Simulation summary

formula & space group & system & theory & CBM depth below vacuum [eV] & lab value \\
\hline
GeSi$_{2}$ & Imm2, orthorhombic & (010) face, film thickness: 5.9 Å, termination: H & PBE+rVV10L & 3.39 & - \\
ZnTe & - & (110) face, t$_{film}$ = 6.4 Å & HSE06@PBE & 3.52 & ZnTe (cubic, F-43m): electron affinity 3.5 eV \\